Simulation summary

Ba2NpNbO6 [C2/m] by r²SCAN → calculated electronic band gap Eg with SOC included 0.00 eV